DFT results

low-quartz SiO2 (0001) surface covered with geminal silanols at 9.7 OH groups per nm², etch step (*O)SiF3 + H2(g) → *OH + SiHF3(g) (H2 breaking the last Si-O back bond; once the site has reacted with 1 HF), periodic slab with a lateral area of 1.44 nm²; RPBE//r2SCAN+rVV10 (remark: not checked against measurements); initial-state adsorption energy Ead (negative for binding): 0.02 eV; reaction energy ΔEr (free reactants → free products): 0.02 eV; ΔE (separated reactants → adsorbed products): 0.33 eV; energy required to desorb the volatile reaction product: -0.31 eV
H-terminated Si(110), reaction GeH3(g) + H* → GeH4(g) (abstraction by a radical) at a surface Si atom, 1.25 nm² slab cell; rev-vdW-DF2//r2SCAN+rVV10 (remark: not checked against measurements); pre-reaction adsorption energy, negative when bound: -0.21 eV; net reaction energy including product desorption, from separated reactants to separated products: -0.26 eV; ΔE_rxn from the separated reactants to the adsorbed products, prior to desorption: -0.43 eV; energy cost of desorbing the gaseous product from the surface: 0.16 eV
H-covered Si(001)-2×1, reaction Si3H8(g) + H* → Si2H5* + SiH4(g) (exchange with a surface group; the molecule's Si atom gives one of its own H atoms to the leaving group, and takes the surface's) at a surface Ge atom next to Ge, 2.36 nm² cell; ωB97M-V//r2SCAN+rVV10 (remark: not checked against measurements); pre-reaction adsorption energy, negative when bound: -0.61 eV; net reaction energy including product desorption, from separated reactants to separated products: -0.62 eV; ΔE_rxn from the separated reactants to the adsorbed products, prior to desorption: -0.90 eV; energy cost of desorbing the gaseous product from the surface: 0.28 eV
hydroxylated m-HfO2(-111) with 2.3 terminal and 2.3 bridging OH groups per nm², reaction O-H* + SiMe2(NMe2)2 → O-SiMe2(NMe2)* + HNMe2 (first ligand exchange), 1.31 nm² slab cell; r2SCAN+rVV10 (remark: not checked against measurements); pre-reaction adsorption energy, negative when bound: -1.40 eV; best-site reaction energy including product desorption, from separated reactants to separated products (best of the sites found): -1.78 eV
2×1-reconstructed clean Ge(001) surface at −3.0% biaxial in-plane strain, reaction SiH4(g) → SiH3* + H* (dissociative adsorption) at the two atoms of one dimer (bare Ge and bare Ge), 2.41 nm² slab cell; r2SCAN+rVV10 (remark: not checked against measurements); pre-reaction adsorption energy, negative when bound: -0.34 eV; reaction energy from separated reactants to product: -1.52 eV
H/InN(0001), with the reaction site excluded from the H coverage, reaction NH3(g) + CH3* → NH2* + CH4(g) (exchange with a surface group; the molecule's H atom bonds to the surface group's C atom, and the rest of the molecule stays on the surface) at a surface In atom, three out of four top-layer atoms carry H, as does an In next to the site, 1.30 nm² simulation cell; rev-vdW-DF2//r2SCAN+rVV10 (remark: not checked against measurements); pre-reaction adsorption energy, negative when bound: -1.40 eV; net reaction energy including product desorption, from separated reactants to separated products: -0.77 eV; ΔE_rxn from the separated reactants to the adsorbed products, prior to desorption: -1.02 eV; energy cost of desorbing the gaseous product from the surface: 0.25 eV
β-Si3N4(0001) (NH2: 6.0 nm⁻², NH: 6.0 nm⁻²), etch step (*N)2(*NH)SiBr + H2O(g) → (*N)2SiBr(OH)···*NH2 (H2O adding across the Si-N back bond (to *NH)), periodic slab with a lateral area of 1.50 nm²; HSE06-D3(BJ)//r2SCAN+rVV10 with a CCSD(T) cluster correction (remark: not checked against measurements); initial-state adsorption energy Ead (negative for binding): -0.46 eV